| compound | symmetry | case | method | a_iso(¹⁴N) [MHz] | dipolar hyperfine coupling T of ¹⁴N (A∥ = A_iso + 2T) [MHz] | C_Q(¹⁴N) [MHz] | electric field gradient asymmetry parameter | local spin population from Voronoi analysis [electrons] | spin-up minus spin-down s occupation in the atom's PAW sphere [electrons] |
|---|---|---|---|---|---|---|---|---|---|
| α-Al2O3 | R-3c | nitrogen–fluorine defect pair (N_O–F_O), charge +1, spin 1/2, about C1 symmetry, nucleus: N with 4 Al at 1.88 to 2.10 Å, part of the defect and with the most spin | HSE06 | 20.1 | 38.4 | 6.00 | 0.11 | 0.815 | 0.018 |